1. tetragonal Na2GaAlO4 (space group I-4, tetragonal): MACE-MPA-0 (machine-learned potential) elastic stiffness constant C44 59.13 GPa, maximum phonon frequency at Γ (simulation cell) 732.0 cm-1, polycrystalline Poisson's ratio ν (Hill average) 0.291, longitudinal wave velocity of the polycrystalline aggregate 6.101 km/s, polycrystalline shear wave velocity 3.313 km/s, Debye temperature from elastic constants 465.9 K
2. tetragonal Co3Pd5 (space group P4/mmm, tetragonal): SevenNet-0 (machine-learned potential) elastic stiffness constant C44 77.93 GPa, polycrystalline Poisson's ratio ν (Hill average) 0.346
3. tetragonal CaIrNiP2 (space group I-4m2, tetragonal): PET-OMat-S (machine-learned potential) elastic stiffness constant C44 71.47 GPa, polycrystalline Poisson's ratio ν (Hill average) 0.338, longitudinal wave velocity of the polycrystalline aggregate 4.858 km/s, polycrystalline shear wave velocity 2.405 km/s, Debye temperature from elastic constants 323.3 K
4. tetragonal CsK2InBr4 (space group I4/mmm, tetragonal): PET-OMAD-S (machine-learned potential) elastic stiffness constant C44 3.36 GPa, maximum phonon frequency at Γ (simulation cell) 121.6 cm-1, polycrystalline Poisson's ratio ν (Hill average) 0.307, longitudinal wave velocity of the polycrystalline aggregate 2.582 km/s, polycrystalline shear wave velocity 1.363 km/s, Debye temperature from elastic constants 134.9 K
5. rhombohedral Ni3Sn2 (space group R-3m, rhombohedral): SevenNet-l3i5 (machine-learned potential) elastic stiffness constant C44 34.34 GPa, polycrystalline Poisson's ratio ν (Hill average) 0.352, longitudinal wave velocity of the polycrystalline aggregate 4.378 km/s, polycrystalline shear wave velocity 2.090 km/s, Debye temperature from elastic constants 279.7 K
6. rhombohedral HfTiZrS3Se3 (space group R3, rhombohedral): PET-OMat-S+D3(BJ) (machine-learned potential) elastic stiffness constant C44 16.26 GPa, maximum phonon frequency at Γ (simulation cell) 323.6 cm-1, polycrystalline Poisson's ratio ν (Hill average) 0.223
7. trigonal Al4SeS3Cl4 (space group P3m1, trigonal): r²SCAN+D3(BJ) elastic stiffness constant C44 5.61 GPa, mixing energy relative to AlSCl and AlSeCl in the P3m1 structure 2.198 meV/atom, polycrystalline Poisson's ratio ν (Hill average) 0.265
8. Rh3Co4 (space group R3m): MACE-MPA-0 (machine-learned potential) elastic stiffness constant C44 94.87 GPa, polycrystalline Poisson's ratio ν (Hill average) 0.285, longitudinal wave velocity of the polycrystalline aggregate 6.022 km/s, polycrystalline shear wave velocity 3.304 km/s, Debye temperature from elastic constants 470.3 K
9. tetragonal V3Au2 (space group I4/mmm, tetragonal): PET-MAD-S 1.6 (machine-learned potential) elastic stiffness constant C44 65.14 GPa, polycrystalline Poisson's ratio ν (Hill average) 0.346, longitudinal wave velocity of the polycrystalline aggregate 4.348 km/s, polycrystalline shear wave velocity 2.111 km/s, Debye temperature from elastic constants 286.8 K
10. cubic TaWCr2 (space group Fm-3m, cubic): PBEsol elastic stiffness constant C44 87.81 GPa, polycrystalline Poisson's ratio ν (Hill average) 0.318, longitudinal wave velocity of the polycrystalline aggregate 5.469 km/s, polycrystalline shear wave velocity 2.823 km/s, Debye temperature from elastic constants 391.7 K
11. trigonal BaRhBiO6 (space group P312, trigonal): PBEsol elastic stiffness constant C44 30.80 GPa, largest local magnetic moment (spin contribution) 0.904 Bohr magnetons, polycrystalline Poisson's ratio ν (Hill average) 0.338, longitudinal wave velocity of the polycrystalline aggregate 4.418 km/s, polycrystalline shear wave velocity 2.186 km/s, Debye temperature from elastic constants 289.7 K
12. TiV3 (space group P4/nmm): MEAM (force field) elastic stiffness constant C44 72.65 GPa, polycrystalline Poisson's ratio ν (Hill average) 0.258
13. LaYCd6 (space group P4/mmm): SevenNet-0 (machine-learned potential) elastic stiffness constant C44 16.22 GPa, polycrystalline Poisson's ratio ν (Hill average) 0.409, longitudinal wave velocity of the polycrystalline aggregate 2.926 km/s, polycrystalline shear wave velocity 1.145 km/s, Debye temperature from elastic constants 133.0 K
14. trigonal PtNiAl3 (space group P3m1, trigonal): PET-OMat-S (machine-learned potential) elastic stiffness constant C44 78.97 GPa, polycrystalline Poisson's ratio ν (Hill average) 0.269, longitudinal wave velocity of the polycrystalline aggregate 5.726 km/s, polycrystalline shear wave velocity 3.217 km/s, Debye temperature from elastic constants 431.2 K
15. trigonal KNaTeBr6 (space group P312, trigonal): PET-OMat-S (machine-learned potential) elastic stiffness constant C44 3.61 GPa, polycrystalline Poisson's ratio ν (Hill average) 0.329, longitudinal wave velocity of the polycrystalline aggregate 2.019 km/s, polycrystalline shear wave velocity 1.019 km/s, Debye temperature from elastic constants 100.3 K
16. Ta2Cr2O11 (space group R-3m): PET-OMat-S+D3(BJ) (machine-learned potential) elastic stiffness constant C44 32.97 GPa, polycrystalline Poisson's ratio ν (Hill average) 0.174
17. MgAg2Cu (space group I4/mmm): EAM (force field) elastic stiffness constant C44 39.21 GPa, polycrystalline Poisson's ratio ν (Hill average) 0.411, longitudinal wave velocity of the polycrystalline aggregate 4.099 km/s, polycrystalline shear wave velocity 1.592 km/s, Debye temperature from elastic constants 208.8 K
18. Au2ZnAt4 (space group I-42m): PBEsol elastic stiffness constant C44 11.09 GPa, longitudinal wave velocity of the polycrystalline aggregate 1.786 km/s
19. tetragonal VNi6Si (space group P4/mmm, tetragonal): PBEsol elastic stiffness constant C44 146.2 GPa, polycrystalline Poisson's ratio ν (Hill average) 0.297
20. chalcopyrite ZnGeP2: PET-OMat-S (machine-learned potential) elastic stiffness constant C44 63.52 GPa, polycrystalline Poisson's ratio ν (Hill average) 0.224, longitudinal wave velocity of the polycrystalline aggregate 5.905 km/s, polycrystalline shear wave velocity 3.521 km/s, Debye temperature from elastic constants 424.1 K [experimental value: Debye temperature 420 K (chalcopyrite)]
21. tetragonal Ca2HFBr2 (space group P-4m2, tetragonal): HSE06+D3(BJ) elastic stiffness constant C44 29.22 GPa, polycrystalline Poisson's ratio ν (Hill average) 0.222, longitudinal wave velocity of the polycrystalline aggregate 4.093 km/s, polycrystalline shear wave velocity 2.447 km/s, Debye temperature from elastic constants 303.3 K
22. hexagonal Mg3Ir2RhGa3 (space group P-62m, hexagonal): PET-OMAD-S (machine-learned potential) elastic stiffness constant C44 57.62 GPa, polycrystalline Poisson's ratio ν (Hill average) 0.336, longitudinal wave velocity of the polycrystalline aggregate 4.512 km/s, polycrystalline shear wave velocity 2.241 km/s, Debye temperature from elastic constants 301.3 K
23. hexagonal La3Pt2NiSn3 (space group P-62m, hexagonal): PET-OMat-S (machine-learned potential) elastic stiffness constant C44 44.34 GPa, polycrystalline Poisson's ratio ν (Hill average) 0.311, longitudinal wave velocity of the polycrystalline aggregate 3.796 km/s, polycrystalline shear wave velocity 1.988 km/s, Debye temperature from elastic constants 230.8 K
24. tetragonal IrIn2 (space group I4/mcm, tetragonal): PET-OMat-S (machine-learned potential) elastic stiffness constant C44 39.07 GPa, polycrystalline Poisson's ratio ν (Hill average) 0.297, longitudinal wave velocity of the polycrystalline aggregate 3.569 km/s, polycrystalline shear wave velocity 1.919 km/s, Debye temperature from elastic constants 231.6 K
25. orthorhombic Y3PSb2 (space group Fmmm, orthorhombic): CHGNet 0.3.0 (machine-learned potential) elastic stiffness constant C44 0.79 GPa, polycrystalline Poisson's ratio ν (Hill average) 0.432, longitudinal wave velocity of the polycrystalline aggregate 3.350 km/s, polycrystalline shear wave velocity 1.155 km/s, Debye temperature from elastic constants 129.2 K
26. rhombohedral Mn3NiSe6 (space group R-3, rhombohedral): MACE-MPA-0 (machine-learned potential) elastic stiffness constant C44 17.57 GPa, maximum phonon frequency at Γ (simulation cell) 216.8 cm-1, mixing energy relative to Ni2Se3 and Mn2Se3 in the R-3 structure -3.046 meV/atom, polycrystalline Poisson's ratio ν (Hill average) 0.299, longitudinal wave velocity of the polycrystalline aggregate 3.479 km/s, polycrystalline shear wave velocity 1.863 km/s
27. delafossite CuInO2 (space group R-3m): optPBE-vdW elastic stiffness constant C44 17.57 GPa, polycrystalline Poisson's ratio ν (Hill average) 0.363, longitudinal wave velocity of the polycrystalline aggregate 5.228 km/s, polycrystalline shear wave velocity 2.421 km/s, Debye temperature from elastic constants 334.1 K
28. Na2RaSnSe4 (space group I-42m): PET-MAD-S 1.6 (machine-learned potential) elastic stiffness constant C44 10.03 GPa, maximum phonon frequency at Γ (simulation cell) 225.2 cm-1, polycrystalline Poisson's ratio ν (Hill average) 0.331, longitudinal wave velocity of the polycrystalline aggregate 2.909 km/s, polycrystalline shear wave velocity 1.461 km/s, Debye temperature from elastic constants 154.4 K
29. MnFe2Ni (space group P4mm): MEAM (force field) elastic stiffness constant C44 72.07 GPa, polycrystalline Poisson's ratio ν (Hill average) 0.358, longitudinal wave velocity of the polycrystalline aggregate 5.429 km/s, polycrystalline shear wave velocity 2.555 km/s, Debye temperature from elastic constants 376.5 K
30. Hf2PdNi3Al2 (space group P3m1): PET-OMat-S (machine-learned potential) elastic stiffness constant C44 55.73 GPa, polycrystalline Poisson's ratio ν (Hill average) 0.323, longitudinal wave velocity of the polycrystalline aggregate 4.914 km/s, polycrystalline shear wave velocity 2.512 km/s, Debye temperature from elastic constants 339.0 K
31. Zr2V3Al (space group R-3m): PET-OMAD-S (machine-learned potential) elastic stiffness constant C44 45.57 GPa, polycrystalline Poisson's ratio ν (Hill average) 0.368
32. tetragonal Ti2Pd2In (space group P4/mbm, tetragonal): PET-MAD-S 1.6 (machine-learned potential) elastic stiffness constant C44 58.54 GPa, polycrystalline Poisson's ratio ν (Hill average) 0.332, longitudinal wave velocity of the polycrystalline aggregate 4.948 km/s, polycrystalline shear wave velocity 2.481 km/s, Debye temperature from elastic constants 322.4 K